First-principles data

Mn2Se4Ti (Cm, monoclinic) / r²SCAN / E_f: -1.0 eV per atom
HgMgS2 (I-42d, tetragonal) / HSE / E_f: -0.9 eV per atom
Al2Cu2S3Te (C2, monoclinic) / r²SCAN+rVV10 / E_f: -0.8 eV per atom
CGa2Zr6 (P21/c, monoclinic) / GGA-PBEsol / E_f: -0.5 eV per atom
Ga2MgN4Si (Pmn21, orthorhombic) / GGA-PBEsol / E_f: -0.9 eV per atom
InS3Sm (Pmc21, orthorhombic) / r²SCAN / E_f: -1.6 eV per atom
GaN4PZn2 (Pmn21, orthorhombic) / r²SCAN+rVV10 / E_f: -0.6 eV per atom
Hf7HgO16Sr (R3, rhombohedral) / PBE0 / E_f: -3.3 eV per atom
Ag2MgIn2S5 (C2221) / r²SCAN / E_f: -0.8 eV per atom
O6Sc2Te (P321, trigonal) / r²SCAN / E_f: -2.7 eV per atom
BaSiSe3 (C2/m) / r²SCAN+rVV10 / E_f: -1.3 eV per atom
Al2MgTe4 (I-4, tetragonal) / r²SCAN / E_f: -0.7 eV per atom
B3CrMn (Cmcm, orthorhombic) / r²SCAN / E_f: -0.3 eV per atom
CsEuMo2O8 (Pccm) / r²SCAN / E_f: -2.5 eV per atom
Mo4Nb3W2 (P-3m1, trigonal) / r²SCAN / E_f: -0.1 eV per atom
chalcopyrite InGaP2 (I-42d) / r²SCAN / E_f: -0.4 eV per atom
FeSbZr (F-43m, cubic) / r²SCAN / E_f: -0.4 eV per atom
S2SeSn (P21/m, monoclinic) / r²SCAN+rVV10 / E_f: -0.2 eV per atom
ScRh2Sn2 (P4/nmm), no spin / r²SCAN / E_f: -0.5 eV per atom
CuMg24Ni7O32 (P4/mmm) / r²SCAN+U / E_f: -2.6 eV per atom
HfO4Sr2 (P42/ncm, tetragonal) / r²SCAN / E_f: -3.4 eV per atom
B2CoNb (Pnma, orthorhombic) / GGA-PBEsol / E_f: -0.7 eV per atom
BiCd7Hg8O16 (C2/m, monoclinic) / HSE / E_f: -0.7 eV per atom
MgO4Pu (Cmmm, orthorhombic) / r²SCAN / E_f: -2.8 eV per atom
Hf16N16Sc7V (Fmmm, orthorhombic) / r²SCAN / E_f: -1.5 eV per atom
GaITe (Pnnm, orthorhombic) / r²SCAN+rVV10 / E_f: -0.5 eV per atom
CrO32Zr15 (P1, triclinic) / r²SCAN0 / E_f: -3.7 eV per atom
AsSe2Y3 (Immm, orthorhombic) / r²SCAN / E_f: -2.0 eV per atom
Bi2ErIO4 (P4/mmm, tetragonal) / r²SCAN / E_f: -2.1 eV per atom
PrMn2Ge2 (I4/mmm) / r²SCAN / E_f: -0.6 eV per atom
AlOY3 (Pm-3m, cubic) / r²SCAN+rVV10 / E_f: -1.5 eV per atom
TcTi (Pm-3m, cubic) / r²SCAN / E_f: -0.5 eV per atom